Relaxed structures from a DFT study of Ge on P's site at the In core of the 30° Shockley partial in InP (F-43m)

They can include metastable forms and reference structures, such as a clean host or a free molecule. Learned potentials proposed many of the starting structures, and made any amorphous part.

The defect in the dipole's cell (GeIn288P287, charge +2, net moment 1 μB), relaxed in r2SCAN:
576
Lattice="22.3452 -20.4671 0.9988 21.172 20.4671 -0.9253 0 0 16.707" pbc="T T T"
P 13.006 9.777 -0.395
P 27.509 9.791 -0.253
In 15.43 10.627 -0.274
In 29.906 10.649 -0.34
P 15.46 13.195 -0.258
P 17.893 6.39 -0.218
P 25.141 6.379 -0.18
In 20.31 7.23 -0.181
In 27.537 7.241 -0.241
P 20.282 9.786 -0.205
In 22.694 10.632 -0.2
P 22.696 13.188 -0.169
In 17.886 14.041 -0.181
In 25.101 14.041 -0.202
P 22.81 2.969 -0.088
In 17.967 3.838 -0.142
In 25.209 3.825 -0.109
P 17.955 16.605 -0.097
P 25.127 16.595 -0.124
In 20.384 17.471 -0.073
In 15.861 0.443 0.044
In 30.246 0.478 0.039
P 13.523 -0.478 0.143
P 20.546 -0.427 0.059
In 22.95 0.417 0.058
P 18.3 -3.824 0.21
P 25.591 -3.833 0.222
In 20.707 -2.978 0.183
In 13.549 -3.031 0.293
In 28.013 -2.985 0.281
P 30.526 -7.246 0.409
P 32.975 -3.795 0.397
In 11.176 -6.56 0.479
In 32.95 -6.373 0.495
P 11.226 -4.046 0.491
P 8.738 -7.28 0.617
In 6.345 -3.005 0.732
In 35.408 -2.994 0.802
P 6.388 -0.443 0.867
In 4.056 0.47 0.983
P 35.75 -0.429 1.118
P 42.931 -0.434 1.079
In 40.539 0.434 1.133
P 4.405 3.002 1.236
In 6.86 3.829 1.302
P 6.919 6.384 1.422
In 35.999 3.97 1.457
P 35.994 6.496 1.532
P 9.972 -0.636 1.629
In 9.359 7.193 1.624
In 33.593 0.694 1.695
P 11.892 2.919 1.721
P 33.598 3.196 1.683
In 31.143 7.295 1.711
P 31.134 9.835 1.731
In 11.794 10.647 1.676
P 14.245 6.378 1.773
P 28.758 6.41 1.841
P 16.65 9.789 1.825
In 26.305 10.638 1.843
In 14.303 3.821 1.852
In 28.798 3.859 1.901
P 21.523 6.38 1.915
In 16.666 7.228 1.859
In 23.931 7.229 1.906
P 23.901 9.784 1.886
In 19.07 10.633 1.881
P 19.088 13.193 1.908
P 26.302 13.19 1.872
In 21.504 14.046 1.927
P 19.185 2.978 1.968
P 26.423 2.968 1.983
In 21.595 3.825 1.989
P 21.562 16.605 2.011
In 23.975 17.471 1.989
P 24.198 -0.437 2.143
In 12.243 0.409 2.145
In 26.6 0.414 2.126
In 21.943 -16.613 2.229
Ge 31.413 -0.46 2.223
P 16.952 -0.424 2.194
In 19.352 0.43 2.151
P 19.527 -17.477 2.265
P 22.005 -14.058 2.323
In 24.423 -13.21 2.335
In 22.002 -6.382 2.345
P 21.937 -3.829 2.275
In 17.105 -2.976 2.304
In 24.35 -2.989 2.291
In 17.233 -13.154 2.376
P 24.441 -10.653 2.372
P 17.212 -10.61 2.415
In 19.624 -9.773 2.369
In 26.863 -9.817 2.423
P 26.851 -7.258 2.398
P 19.59 -7.223 2.357
In 14.754 -6.395 2.443
P 29.254 -3.863 2.388
P 14.711 -3.841 2.408
In 29.271 -6.418 2.478
In 9.961 -3.099 2.473
In 31.697 -3.019 2.464
P 31.724 -10.698 2.572
In 12.375 -9.804 2.557
P 12.357 -7.259 2.603
P 34.158 -7.243 2.62
In 7.531 -6.432 2.713
In 36.587 -6.416 2.82
P 7.558 -3.883 2.771
In 7.821 0.429 2.797
P 36.641 -3.842 2.894
In 39.088 -3.012 2.992
P 2.961 -0.436 3.087
In 0.574 0.439 3.137
P 39.311 -0.449 3.204
In 36.956 0.47 3.243
P 8.134 2.927 3.374
P 37.111 3.016 3.528
In 34.778 7.288 3.644
In 10.593 3.719 3.749
P 10.584 6.302 3.735
In 32.32 3.963 3.778
P 32.36 6.489 3.792
In 13.001 7.201 3.844
P 13.005 9.775 3.785
In 29.923 10.664 3.83
In 27.544 7.254 3.932
P 27.521 9.805 3.923
In 15.427 10.631 3.904
P 15.451 13.2 3.919
P 15.527 2.969 3.978
P 29.978 3.041 4.022
In 17.952 3.819 4.039
P 17.886 6.377 3.959
P 25.149 6.384 3.994
In 20.304 7.225 3.996
P 20.283 9.784 3.97
In 22.696 10.637 3.976
P 22.712 13.196 4.005
In 17.878 14.038 3.996
In 25.12 14.057 3.973
P 25.187 16.618 4.049
P 22.817 2.972 4.085
In 25.212 3.829 4.062
P 17.938 16.602 4.081
In 20.364 17.463 4.105
P 20.593 -0.433 4.225
In 15.662 0.426 4.243
In 22.987 0.422 4.219
In 30.105 0.495 4.223
P 23.126 -17.473 4.317
In 25.552 -16.613 4.33
P 27.755 -0.445 4.27
In 18.353 -16.598 4.367
P 25.624 -14.058 4.429
In 20.81 -13.193 4.418
P 23.211 -7.236 4.442
In 18.381 -6.386 4.449
P 18.322 -3.834 4.385
P 25.577 -3.84 4.398
In 20.724 -2.985 4.357
In 28 -2.999 4.436
P 13.223 -0.434 4.37
P 18.396 -14.044 4.456
In 28.051 -13.219 4.502
P 28.084 -10.658 4.523
P 20.816 -10.637 4.457
In 16.005 -9.786 4.516
In 23.233 -9.793 4.457
P 15.977 -7.238 4.514
In 25.63 -6.399 4.473
In 13.477 -2.983 4.474
P 13.602 -10.644 4.611
In 30.512 -9.823 4.642
P 30.521 -7.25 4.587
P 32.974 -3.817 4.611
In 11.113 -6.351 4.665
In 32.948 -6.392 4.699
P 11.058 -3.763 4.684
P 8.733 -7.253 4.792
In 6.432 -2.997 4.9
In 35.408 -3.023 4.987
P 6.73 -0.438 4.99
In 4.285 0.428 5.123
P 35.683 -0.443 5.31
P 42.861 -0.442 5.264
In 40.481 0.439 5.322
P 4.442 2.981 5.401
In 6.884 3.812 5.459
In 35.973 3.928 5.642
P 6.93 6.373 5.585
P 35.973 6.462 5.723
In 33.488 0.652 5.761
In 9.363 7.192 5.793
P 11.843 2.885 5.928
P 33.552 3.142 5.861
In 31.138 7.299 5.895
P 31.132 9.838 5.907
In 11.797 10.64 5.86
In 14.275 3.79 6.041
P 14.231 6.354 5.954
P 28.746 6.432 6.03
In 16.656 7.215 6.034
P 16.647 9.778 5.997
In 26.302 10.632 6.018
P 19.19 2.977 6.14
In 28.77 3.889 6.095
P 21.524 6.379 6.089
In 23.931 7.227 6.08
P 23.899 9.781 6.061
In 19.068 10.626 6.055
P 19.091 13.188 6.079
P 26.296 13.183 6.053
In 21.507 14.045 6.097
In 23.981 17.48 6.145
P 26.406 2.974 6.167
In 21.598 3.825 6.161
P 21.569 16.605 6.174
P 16.972 -0.434 6.289
P 24.156 -0.443 6.341
In 19.366 0.428 6.283
In 26.542 0.421 6.33
P 19.515 -17.475 6.448
In 21.932 -16.608 6.41
P 31.347 -0.449 6.351
P 22 -14.053 6.501
In 24.417 -13.198 6.514
P 24.443 -10.642 6.549
P 19.582 -7.231 6.543
In 21.995 -6.39 6.527
P 14.711 -3.852 6.534
P 21.93 -3.835 6.461
In 17.104 -2.984 6.459
In 24.341 -2.995 6.47
In 17.214 -13.173 6.558
P 17.202 -10.625 6.602
In 19.615 -9.783 6.551
In 26.866 -9.806 6.603
P 26.858 -7.245 6.575
In 14.759 -6.403 6.6
P 29.241 -3.839 6.564
In 31.669 -3.005 6.634
In 12.106 0.402 6.565
P 31.727 -10.7 6.748
In 12.374 -9.81 6.692
P 12.36 -7.267 6.692
In 29.281 -6.407 6.655
P 34.165 -7.253 6.811
In 7.525 -6.447 6.9
In 9.927 -3.098 6.912
In 36.59 -6.411 7.004
P 7.527 -3.902 6.99
P 36.638 -3.834 7.09
In 39.085 -3.007 7.174
P 2.992 -0.425 7.175
In 7.68 0.446 7.223
In 0.598 0.439 7.251
P 39.256 -0.441 7.393
In 36.884 0.475 7.471
P 8.091 2.963 7.576
P 9.932 -0.627 7.738
P 37.092 3.015 7.72
In 34.765 7.307 7.827
In 10.562 3.738 7.945
P 10.575 6.315 7.914
In 32.323 3.936 7.983
P 32.357 6.472 7.967
In 12.998 7.201 8.022
P 13.01 9.773 7.965
In 29.906 10.648 8.007
P 17.894 6.388 8.134
In 27.529 7.252 8.124
P 20.282 9.784 8.146
P 27.506 9.798 8.105
In 15.433 10.626 8.078
P 15.464 13.195 8.091
In 25.102 14.041 8.149
P 15.557 2.973 8.151
P 29.981 3.011 8.177
In 17.968 3.836 8.21
In 25.199 3.828 8.249
P 25.136 6.381 8.175
In 20.311 7.229 8.171
In 22.694 10.631 8.153
P 22.697 13.188 8.182
In 17.89 14.039 8.169
P 17.96 16.602 8.247
P 25.127 16.595 8.227
P 22.803 2.969 8.267
In 20.388 17.471 8.276
P 20.535 -0.43 8.412
P 27.773 -0.447 8.424
In 15.863 0.441 8.396
In 22.936 0.417 8.409
In 30.134 0.475 8.395
P 23.137 -17.474 8.481
In 18.338 -16.603 8.549
In 25.564 -16.614 8.487
In 20.704 -2.982 8.535
P 13.524 -0.479 8.496
P 25.63 -14.058 8.594
P 18.391 -14.05 8.635
In 20.805 -13.197 8.597
P 20.817 -10.642 8.634
In 23.232 -9.796 8.636
P 23.213 -7.239 8.619
In 18.365 -6.383 8.628
P 18.297 -3.828 8.564
P 25.572 -3.842 8.576
In 13.55 -3.032 8.646
In 27.988 -3.001 8.627
In 28.06 -13.228 8.669
P 28.088 -10.662 8.697
In 15.988 -9.78 8.695
P 15.956 -7.229 8.695
In 25.63 -6.401 8.652
P 13.574 -10.613 8.789
In 30.515 -9.821 8.817
P 30.523 -7.243 8.765
In 11.175 -6.56 8.832
P 11.226 -4.047 8.844
P 32.968 -3.773 8.776
In 32.944 -6.365 8.866
P 8.737 -7.281 8.968
In 6.346 -3.005 9.084
In 35.411 -2.973 9.179
P 6.39 -0.443 9.217
In 4.059 0.471 9.33
P 42.929 -0.434 9.419
P 35.623 -0.409 9.539
In 40.536 0.433 9.465
P 4.408 3.003 9.587
In 6.861 3.83 9.654
In 35.952 3.926 9.838
P 6.921 6.386 9.775
P 35.974 6.462 9.893
P 9.973 -0.636 9.982
In 9.36 7.194 9.977
In 11.795 10.649 10.032
P 11.893 2.918 10.075
P 33.539 3.158 10.068
P 14.247 6.374 10.127
In 31.133 7.304 10.063
P 31.13 9.842 10.082
In 14.304 3.818 10.206
P 28.753 6.406 10.199
In 16.668 7.226 10.211
P 16.653 9.786 10.176
P 23.899 9.786 10.241
In 19.073 10.631 10.233
In 26.302 10.643 10.2
P 26.3 13.195 10.227
P 19.182 2.977 10.322
P 26.414 2.972 10.342
In 21.591 3.826 10.345
In 28.792 3.856 10.281
P 21.521 6.38 10.27
In 23.927 7.231 10.263
P 19.092 13.192 10.259
In 21.506 14.045 10.279
In 23.977 17.472 10.34
P 21.565 16.604 10.36
P 31.302 -0.457 10.494
P 16.95 -0.425 10.548
P 24.166 -0.443 10.5
In 12.244 0.408 10.498
In 19.35 0.429 10.507
In 26.553 0.42 10.492
In 33.535 0.68 10.507
P 19.525 -17.479 10.615
In 21.941 -16.613 10.579
P 21.928 -3.835 10.629
In 24.339 -2.995 10.648
P 22.004 -14.057 10.675
In 17.212 -13.172 10.734
In 24.424 -13.208 10.688
P 24.444 -10.65 10.725
In 19.615 -9.783 10.724
P 19.584 -7.231 10.712
In 21.996 -6.389 10.7
P 29.233 -3.843 10.745
In 17.105 -2.977 10.657
P 17.203 -10.625 10.77
In 26.866 -9.81 10.777
P 26.855 -7.249 10.752
In 14.753 -6.396 10.797
In 29.277 -6.41 10.834
P 14.71 -3.842 10.761
In 9.96 -3.099 10.826
In 31.656 -2.997 10.811
P 31.726 -10.696 10.927
In 12.373 -9.804 10.911
P 12.356 -7.259 10.957
P 34.164 -7.238 10.976
In 7.531 -6.432 11.064
P 7.557 -3.882 11.123
In 36.597 -6.419 11.171
P 36.66 -3.848 11.245
In 7.82 0.429 11.151
In 39.108 -3.016 11.342
P 2.966 -0.436 11.434
P 39.356 -0.459 11.545
In 0.581 0.44 11.476
In 36.995 0.423 11.598
P 8.134 2.927 11.728
P 37.114 2.985 11.882
In 34.775 7.292 12.001
In 10.593 3.718 12.102
P 10.584 6.301 12.088
P 32.347 6.527 12.15
P 13.009 9.771 12.135
In 32.336 4.01 12.168
In 13.002 7.197 12.196
In 29.92 10.669 12.183
P 15.527 2.969 12.333
P 17.886 6.377 12.314
P 25.147 6.385 12.349
In 27.542 7.256 12.289
P 20.283 9.785 12.325
P 27.519 9.807 12.277
In 15.431 10.626 12.255
In 22.695 10.639 12.332
P 15.459 13.193 12.269
In 17.884 14.034 12.349
In 25.119 14.06 12.328
P 22.814 2.973 12.442
P 30.013 2.989 12.354
In 17.951 3.819 12.394
In 25.209 3.83 12.426
In 20.303 7.226 12.352
P 22.71 13.199 12.36
P 17.948 16.596 12.434
P 25.185 16.62 12.404
In 20.371 17.461 12.457
P 27.733 -0.455 12.607
P 20.588 -0.433 12.584
In 15.663 0.425 12.599
In 22.98 0.423 12.585
In 30.093 0.427 12.573
P 23.13 -17.472 12.664
In 18.343 -16.604 12.716
In 25.554 -16.611 12.68
P 18.321 -3.835 12.739
In 20.723 -2.985 12.714
P 13.223 -0.434 12.724
P 25.628 -14.055 12.78
P 18.395 -14.049 12.808
In 20.808 -13.195 12.77
P 20.815 -10.64 12.81
In 23.232 -9.795 12.811
P 23.209 -7.238 12.795
In 18.381 -6.386 12.803
In 25.628 -6.403 12.83
P 25.566 -3.845 12.754
In 13.476 -2.982 12.828
In 27.983 -3.004 12.811
In 28.054 -13.214 12.855
P 28.089 -10.651 12.877
In 16.005 -9.785 12.87
P 15.977 -7.238 12.868
P 30.528 -7.236 12.94
P 32.983 -3.76 12.941
P 13.602 -10.64 12.965
In 30.517 -9.812 12.995
In 32.95 -6.354 13.037
In 11.112 -6.349 13.018
P 11.057 -3.761 13.037
P 8.731 -7.249 13.145
In 6.431 -2.997 13.254
In 35.444 -3.006 13.335
P 6.727 -0.438 13.344
In 4.282 0.429 13.477
P 42.893 -0.445 13.61
P 35.796 -0.459 13.692
In 40.522 0.441 13.661
In 33.548 0.667 13.684
P 4.441 2.982 13.753
In 6.883 3.812 13.812
P 6.931 6.374 13.938
In 35.973 3.931 13.983
P 35.982 6.466 14.072
In 9.363 7.193 14.145
P 33.572 3.137 14.207
In 11.797 10.644 14.202
P 11.841 2.884 14.282
P 14.231 6.354 14.308
In 31.131 7.317 14.256
P 31.129 9.853 14.263
In 14.274 3.79 14.395
In 28.796 3.862 14.427
P 21.524 6.38 14.444
P 28.753 6.413 14.37
In 16.655 7.215 14.389
In 23.931 7.228 14.436
P 16.647 9.778 14.353
P 23.899 9.783 14.416
In 19.068 10.627 14.411
In 26.303 10.633 14.373
P 19.09 13.189 14.437
P 26.295 13.185 14.408
P 19.19 2.978 14.495
P 26.419 2.971 14.518
In 21.598 3.826 14.519
In 21.506 14.046 14.453
P 21.568 16.606 14.532
In 23.98 17.481 14.502
P 16.972 -0.433 14.645
P 31.446 -0.392 14.619
In 19.366 0.429 14.642
P 24.172 -0.44 14.695
In 26.564 0.419 14.7
P 19.525 -17.472 14.791
In 21.939 -16.605 14.759
P 21.932 -3.832 14.816
In 17.104 -2.983 14.814
In 24.344 -2.992 14.832
P 22.006 -14.05 14.852
In 17.219 -13.168 14.909
In 24.422 -13.194 14.866
P 24.448 -10.638 14.901
In 19.618 -9.78 14.904
P 19.585 -7.227 14.896
P 26.867 -7.237 14.929
In 21.998 -6.387 14.881
P 14.711 -3.849 14.887
P 29.261 -3.823 14.918
In 12.104 0.402 14.919
P 17.207 -10.621 14.954
In 12.374 -9.805 15.044
In 26.871 -9.799 14.957
P 12.36 -7.263 15.045
In 14.76 -6.401 14.954
In 29.29 -6.392 15.011
In 31.682 -2.944 14.973
P 31.727 -10.698 15.099
P 34.167 -7.248 15.141
In 7.525 -6.447 15.256
P 7.526 -3.901 15.345
In 9.926 -3.098 15.267
In 36.595 -6.419 15.352
P 36.655 -3.849 15.435
In 39.097 -3.007 15.525
P 2.993 -0.424 15.533
In 0.599 0.44 15.612
In 7.677 0.446 15.577
P 39.335 -0.448 15.737
In 36.984 0.489 15.792
P 8.089 2.963 15.929
P 9.93 -0.626 16.092
P 37.121 3.029 16.056
In 34.771 7.317 16.17
In 10.56 3.738 16.298
In 32.341 3.947 16.31
P 10.574 6.316 16.266
P 32.365 6.484 16.314
In 12.996 7.204 16.373
P 15.557 2.975 16.505
P 30.002 3.016 16.513
P 23.136 -17.473 16.835
In 25.563 -16.614 16.842
P 27.844 -0.429 16.764
In 18.359 -16.593 16.895
P 25.63 -14.058 16.947
In 20.815 -13.19 16.948
P 18.404 -14.041 16.985
In 28.06 -13.229 17.022
P 20.824 -10.635 16.987
In 15.992 -9.774 17.046
In 23.239 -9.79 16.989
P 15.959 -7.223 17.048
P 23.22 -7.233 16.971
In 18.369 -6.378 16.981
In 25.638 -6.392 17.005
P 28.088 -10.663 17.05
P 13.578 -10.604 17.14
In 30.515 -9.821 17.169
